DFT results

O-to-O hopping of Be around Si⁴⁺ in model A of the Si(001)–SiO2 interface (site 15, Si–O–Si = 140° and 139°)
functional: PET-MAD (a learned potential)
ΔEf referenced to the same atom in the Si crystal: 0.0645 eV
activation energy for migration: 1.93 eV